Simulation summary

compound & case & functional & remark & ΔE$_{diss}$(0 K) [eV] \\
\hline
the gas-phase dissociation tBuF → tBu + F & parent molecule: tert-butyl fluoride & B2GP-PLYP-D3(BJ)//ωB97X-D3(BJ) & not checked against measurements & 4.86 \\
I atom loss from gaseous FeI(CO)$_{3}$ to form Fe(CO)$_{3}$ & - & PBE0-D3(BJ)//ωB97X-D3(BJ) & not checked against measurements; a ground state's spin is unsure & 2.50 \\
F atom loss from gaseous WH$_{2}$F to form WH$_{2}$ & - & PBE0-D3(BJ)//ωB97X-D3(BJ) & not checked against measurements & 5.67 \\
the gas-phase dissociation CaH → Ca + H & - & ωB97M-V//ωB97X-D3(BJ) & not checked against measurements & 1.67 \\
gas-phase atomization of WI to W + I & - & B2GP-PLYP-D3(BJ)//ωB97X-D3(BJ) & not checked against measurements; includes a large, rough spin-orbit shift; a ground state's spin is unsure & 3.11 \\
the gas-phase dissociation aniline → Ph + NH2 & - & r²SCAN-D4//ωB97X-D3(BJ) & not checked against measurements & 4.17 \\
the gas-phase dissociation Ag(PF3) → Ag + PF3 & - & PBE0-D3(BJ)//ωB97X-D3(BJ) & not checked against measurements & 0.13 \\
gas-phase dissociation SiH2(NCMe) → SiH2 + MeCN & NCMe: acetonitrile & PBE0-D3(BJ)//ωB97X-D3(BJ) & not checked against measurements & 1.08 \\
the gas-phase dissociation CClBr2I → CClBrI + Br & - & CCSD(T)//ωB97X-D3(BJ) & not checked against measurements & 2.22 \\
RuOF2 → RuF2 + O (gas phase) & - & B2GP-PLYP-D3(BJ)//ωB97X-D3(BJ) & not checked against measurements & 4.44 \\
reaction TaF$_{5}$(C$_{2}$H$_{4}$)(g) → TaF$_{5}$(g) + C$_{2}$H$_{4}$(g) & - & PBE0-D3(BJ)//ωB97X-D3(BJ) & not checked against measurements & 0.40 \\
H atom loss from gaseous ZnHBr to form ZnBr & - & CCSD(T)//ωB97X-D3(BJ) & not checked against measurements & 3.37 \\
Co–C$_{2}$H$_{4}$ bond cleavage in gas-phase Co(C$_{2}$H$_{4}$) & - & r²SCAN-D4//ωB97X-D3(BJ) & not checked against measurements; the double hybrid and the other functionals disagree; a ground state's spin is unsure & 1.11 \\
Mo(CO)3(PF3) → Mo(CO)3 + PF3 (gas phase) & - & r²SCAN-D4//ωB97X-D3(BJ) & not checked against measurements & 1.48 \\
gas-phase atomization of AlH to Al + H & - & PBE0-D3(BJ)//ωB97X-D3(BJ) & not checked against measurements & 2.88 \\
the gas-phase dissociation [LiCl]2 → LiCl + LiCl & - & ωB97M-V//ωB97X-D3(BJ) & not checked against measurements & 2.14 \\
the gas-phase dissociation HN3 → N2H + N & parent molecule: hydrazoic acid & PBE0-D3(BJ)//ωB97X-D3(BJ) & not checked against measurements & 4.57 \\
the gas-phase dissociation GeMe3(CF3) → GeMe3 + CF3 & - & ωB97M-V//ωB97X-D3(BJ) & not checked against measurements & 3.61 \\
Cl atom loss from gaseous WCl$_{2}$Br$_{2}$ to form WClBr$_{2}$ & - & B2GP-PLYP-D3(BJ)//ωB97X-D3(BJ) & not checked against measurements & 3.98 \\
gas-phase dissociation Zr(MeCp)(OMe) → Zr(MeCp) + OCH3 & - & ωB97M-V//ωB97X-D3(BJ) & not checked against measurements; a ground state's spin is unsure & 5.18 \\
the gas-phase dissociation Ta(OEt) → Ta + OEt & - & PBE0-D3(BJ)//ωB97X-D3(BJ) & not checked against measurements; includes a large, rough spin-orbit shift; an atom's spin-orbit lowering may be too small; a structure keeps a stray imaginary mode & 4.26 \\
the gas-phase dissociation W(CO)2(PH3) → W(CO)(PH3) + CO & - & CCSD(T)//ωB97X-D3(BJ) & not checked against measurements; some of this molecule's thresholds have a large triples correction & 2.73 \\
gas-phase dissociation TeMe(SMe) → TeMe + SMe & - & B2GP-PLYP-D3(BJ)//ωB97X-D3(BJ) & not checked against measurements & 2.11 \\
the gas-phase dissociation GeFBr3 → GeBr3 + F & - & B2GP-PLYP-D3(BJ)//ωB97X-D3(BJ) & not checked against measurements & 4.92 \\
gas-phase dissociation Ti(NHMe)4 → Ti(NHMe)3 + NHMe & - & B2GP-PLYP-D3(BJ)//ωB97X-D3(BJ) & not checked against measurements & 3.65 \\
the gas-phase dissociation TiCl(OMe)3 → Ti(OMe)3 + Cl & - & r²SCAN-D4//ωB97X-D3(BJ) & not checked against measurements & 4.56 \\
the gas-phase dissociation SbMe2(NHMe) → SbMe2 + NHMe & - & PBE0-D3(BJ)//ωB97X-D3(BJ) & not checked against measurements & 2.38 \\
gas-phase atomization of SnF to Sn + F & - & r²SCAN-D4//ωB97X-D3(BJ) & not checked against measurements; an atom's spin-orbit lowering may be too small & 4.98 \\
gas-phase dissociation GeMeCl → GeMe + Cl & - & B2GP-PLYP-D3(BJ)//ωB97X-D3(BJ) & not checked against measurements & 4.14 \\
the gas-phase dissociation SiH2FBr → SiH2Br + F & - & r²SCAN-D4//ωB97X-D3(BJ) & not checked against measurements & 6.35 \\
gas-phase dissociation MgCl(OSiMe3) → MgCl + OSiMe3 & - & B2GP-PLYP-D3(BJ)//ωB97X-D3(BJ) & not checked against measurements & 4.98 \\
reaction IrF$_{2}$(NH$_{2}$)(g) → IrF$_{2}$(g) + NH$_{2}$(g) & - & CCSD(T)//ωB97X-D3(BJ) & not checked against measurements & 2.70 \\